Computed values

Crystal; Symmetry; System; Theory; Remark; Result
Sn3AsO4F3; R3; -; DFT-LDA; doubtful: it includes the strain energy of another functional's geometry; energy of formation -1.91 eV per atom
rhombohedral Tl₃WO₃F₃; R3; 2 GPa; DD-r²SCANH; -; calculated smallest direct gap 5.540 eV
HgMgTe2; P3m1; -; HSE; doubtful: it includes the strain energy of another functional's geometry; energy of formation -0.64 eV per atom
Ce2PdRh5B2; I4/mmm; -; MACE-MPA-0 (machine-learned potential); without LO-TO splitting; top optical phonon 563 cm⁻¹
hexagonal LiBa₂AuAs₂; P-6m2; -; GGA-PBEsol; -; "density of states within about 0.2 eV of the Fermi level 0.025 states/eV per atom; shear modulus (Hill average) 31.70 GPa; Young's modulus (Hill average) 78.37 GPa; elastic constant C11 106.2 GPa; elastic constant C12 34.01 GPa; elastic constant C13 26.81 GPa"
rhombohedral potassium tribromide; R-3m; -; r²SCAN0; -; volume 46.4 Å³ per atom
hexagonal tricobalt nitride; -; -1.6% (10-10) biaxial strain; SevenNet-l3i5 (machine-learned potential); -; volume 9.8 Å³ per atom
CsMg2Cu2As3; Pmmm; at 0.5 GPa; GGA-PBEsol; -; density of states within about 0.2 eV of the Fermi level 0.444 states/eV per atom
La4PdAg3; Pmm2; -; GGA-PBEsol; -; energy of formation -0.36 eV per atom
trigonal MgY₂S₃; P-3m1; -; PET-OMat-S (machine-learned potential); -; lowest optical phonon at the zone centre (negative if imaginary) 121.6 cm⁻¹
monoclinic ordered Hg₀.₆Zn₀.₄S; Cm; -; GGA-PBEsol; doubtful: the gap is so narrow that the bands may be inverted; mean electron mass 0.04 electron masses
Zn3Y2O6; R3m; -; MACE-MPA-0 (machine-learned potential); -; "shear modulus (Hill average) 43.17 GPa; Young's modulus (Hill average) 115.9 GPa; elastic constant C11 194.7 GPa; elastic constant C12 112.1 GPa; elastic constant C13 81.71 GPa; elastic constant C33 170.7 GPa"